formula, space group, functional, formation energy [eV/atom], expt.
Cs6BiTeF, F-43m, r2SCAN meta-GGA, -1.22, -
Sr2Co2O5, Pmc21, r²SCAN+U, -2.11, -
TlY2Cl7, #1, HSE06 hybrid DFT, -2.24, -
K2CuMnCl6, #83, r²SCAN+rVV10, -1.69, -
LaRhS3, #62, HSE06 hybrid DFT, -1.58, -
Hf2Ni2Sn, P4/mbm, r2SCAN meta-GGA, -0.57, -
ZnCN2, I-42d, DFT (PBE), -0.05, -
K2VBr4F2, #139, r²SCAN+U+rVV10, -1.97, -
MnPtBi, #216, r²SCAN+rVV10, -0.37, -
Na5Sm2NbO8, #12, HSE06 hybrid DFT, -2.48, -
ZrAl4C4, #164, r2SCAN meta-GGA, -0.39, -
NaMn2O4, #4, r²SCAN+U, -1.93, -
Li2Zn3Al3, #216, r2SCAN meta-GGA, 0.07, -
SrMg3Pd2, #191, r2SCAN meta-GGA, -0.49, -
AgF, P63/mmc, r2SCAN meta-GGA, -1.13, AgF (Fm-3m): formation enthalpy = -1.0516 eV/atom (298 K)
NiRu3Rh2, #189, DFT (PBEsol), 0.08, -
YCoGa2, #63, r2SCAN meta-GGA, -0.51, -
Cs2Cd5S6, #6, r2SCAN meta-GGA, -0.88, -
GdScCu4, #51, DFT (PBE), -0.24, -
YInSe3, #160, r²SCAN+rVV10, -1.41, -
Co2FeSe4, #12, r2SCAN meta-GGA, -0.30, -
lutetium molybdate (Lu2Mo3O12), #81, r²SCAN+D4, -2.65, -
ordered Cs0.25K0.25Li0.5Br, #82, r2SCAN meta-GGA, -1.84, -
Fe4PdF15, C2, r²SCAN+U, -2.39, -